Cr3AsS7 in R3 by r2SCAN => mass density 3.82 g cm⁻³, cohesive energy 3.71 eV/atom